HSE predicts that BaRh2Sb2 (I4/mmm) has a calculated E_gap of 0.00 eV.
HSE gives Pb4SSe2Te (R3m) (at 2 GPa) a calculated E_gap of 0.74 eV.
rSCAN gives ScAgCd2 (Fm-3m) (+1.6% biaxial strain in the (111) plane, other dimensions held) a calculated E_gap of 0.00 eV.
HSE gives Ge4SeTe3 (P4/mmm) a calculated E_gap of 0.35 eV.